{"formula": "initially bare amorphous HfO₂ surface with O replaced by 2 Cl (0.8 per nm²)", "case": "recoil ejection of HfCl from the surface, whole-group outward normal kick of HfCl (shared ligands counted), surface bonds 5 Hf-O + 1 Cl-Hf, Hf depth 1.50 Å below the highest atom, 1.19 nm² cell at 0 K", "xc": "RPBE on r2SCAN geometries", "remark": "not checked against measurements; a learned potential made the glass", "neutral HfCl removal energy at frozen geometry [eV]": 18.21}